formula & space group & case & theory & remark & result \\
\hline
TiMoAl₆ & Cmme & P = 8 GPa & optPBE-vdW & - & density of states within about 0.4 eV of the Fermi energy 0.285 states/eV per atom \\
MnAu₅ & Pmmn & alternating spin-up and spin-down (010) planes & r2SCAN meta-GGA & - & density of states within about 0.4 eV of the Fermi energy 0.300 states/eV per atom; maximum spin magnetic moment on a single atom 4.291 μB; E − E_FM (FM-initialized reference) 4.54 meV per Mn atom \\
Co₃RuNi₄Si₄ & Pm & - & r2SCAN+rVV10 & doubtful: the cells may be in different spin or electronic states, so their differences needn't come from the stated change & density of states within about 0.4 eV of the Fermi energy 0.465 states/eV per atom \\
AcMnTeO6 & P-31c & - & LAK & doubtful: the average over energy may be far from the value at the Fermi level itself, and can even change the other way & density of states within about 0.4 eV of the Fermi energy 0.273 states/eV per atom \\